With PBEsol on r²SCAN+rVV10 geometries, we obtain for (0001)-oriented wurtzite Al₀.₆₇Sc₀.₃₃N between shorted (111)-oriented aluminum electrodes (8 cation planes thick, ordered alloy with zigzag chains of the rarer cation, fcc Al strained to fit the film, abrupt single-domain model, polarized from bottom to top, with one N vacancy in the layer of cation plane 3 from the bottom, one per 55 Å², neutral cell) (remark: not checked against measurements; an electrode reconstructed) a vacancy creation energy referred to N₂ at 0 K, with no correction of 4.31 eV.

With r²SCAN+rVV10, we obtain for a shorted FeCAP made of (111)-oriented Pca21 ZrO₂ and Ru(0001) electrodes (6 cation planes thick, hcp Ru strained to fit the film, abrupt single-domain model, polarization counted from cubic fluorite, polarized from bottom to top, with one O vacancy just above cation plane 5 from the bottom (by its place in the cubic fluorite), on a site that is fourfold in the bulk, one per 46 Å², neutral cell) (remark: not checked against measurements) a vacancy creation energy referred to O₂ at 0 K, with no correction of 5.97 eV, a number of electrons accepted from the defect by the atoms of the bottom electrode itself, from Bader charge analysis of 0.12 and a ΔN_e (Bader, defect to top electrode's own atoms) of 0.41.

Calculations on FE Hf₀.₅Zr₀.₅O₂(111) (Pca2_1) between (111)-oriented rhodium plates with no voltage across them (6 cation planes thick, ordered alloy, fcc Rh strained to fit the film, abrupt single-domain model, polarization counted from cubic fluorite, polarized from bottom to top, with one O vacancy just above cation plane 4 from the bottom (by its place in the cubic fluorite), on a site that is fourfold in the bulk, one per 45 Å², neutral cell) with PBEsol on r²SCAN+rVV10 geometries (remark: not checked against measurements) yield a vacancy creation energy referred to O₂ at 0 K, with no correction of 5.93 eV.

With r²SCAN+rVV10, we obtain for a hexagonal wurtzite Al₀.₆₇Sc₀.₃₃N(0001) slab between the Ti-terminated (111) surfaces of two TiN electrodes shorted together (8 cation planes thick, ordered alloy with zigzag chains of the rarer cation, rock-salt TiN strained to fit the film, abrupt single-domain model, polarized from bottom to top, with one N vacancy in the layer of cation plane 3 from the bottom, one per 55 Å², neutral cell) (remark: not checked against measurements; the electrode is strained by up to 5.6%) a vacancy creation energy referred to N₂ at 0 K, with no correction of 4.96 eV, a number of electrons accepted from the defect by the atoms of the bottom electrode itself, from Bader charge analysis of 0.24 and a ΔN_e (Bader, defect to top electrode's own atoms) of 0.01.

Calculations on a shorted capacitor of wurtzite AlN (0001) between RuAl(110) electrodes (8 cation planes thick, CsCl-type RuAl strained to fit the film, abrupt single-domain model, polarized from bottom to top, with one N vacancy in the outermost layer at the top interface, one per 83 Å², neutral cell) with RPBE on r²SCAN+rVV10 geometries (remark: not checked against measurements; the electrode is strained by up to 6.2%; an electrode reconstructed) yield a vacancy creation energy referred to N₂ at 0 K, with no correction of 2.09 eV.

With LDA on r²SCAN+rVV10 geometries, we obtain for a shorted capacitor of polar (Pca21) HfO2 (111) between Ru(0001) electrodes (6 cation planes thick, hcp Ru strained to fit the film, abrupt single-domain model, polarization counted from cubic fluorite, polarized from bottom to top, with one O vacancy just above cation plane 4 from the bottom (by its place in the cubic fluorite), on a site that is fourfold in the bulk, one per 45 Å², neutral cell) (remark: not checked against measurements) a vacancy creation energy referred to O₂ at 0 K, with no correction of 6.68 eV.

Calculations on (0001)-oriented wurtzite Al₀.₆₇Sc₀.₃₃N between shorted (111)-oriented iridium electrodes (8 cation planes thick, ordered alloy with zigzag chains of the rarer cation, fcc Ir strained to fit the film, abrupt single-domain model, polarized from bottom to top, with one N vacancy in the outermost layer at the bottom interface, one per 55 Å², neutral cell) with PBEsol on r²SCAN+rVV10 geometries (remark: not checked against measurements) yield a vacancy creation energy referred to N₂ at 0 K, with no correction of 1.56 eV.

With LDA on r²SCAN+rVV10 geometries, we obtain for (0001)-oriented wurtzite Al₀.₆₇Sc₀.₃₃N between shorted (111)-oriented platinum electrodes (8 cation planes thick, ordered alloy with zigzag chains of the rarer cation, fcc Pt strained to fit the film, abrupt single-domain model, polarized from bottom to top, with one N vacancy in the layer of cation plane 6 from the bottom, one per 55 Å², neutral cell) (remark: not checked against measurements) a vacancy creation energy referred to N₂ at 0 K, with no correction of 3.98 eV.